formula, symmetry, functional, Rashba coefficient of the conduction edge in r2SCAN [eV Å], share of the conduction edge's spins on one axis in r2SCAN [%], overall share of the conduction edge's spins on one axis in r2SCAN [%], valley splitting of the valence edge in r2SCAN [meV]
CaBi₂SeS₃, R3m, r2SCAN with spin-orbit coupling, 0.92, 50, 50, 0.000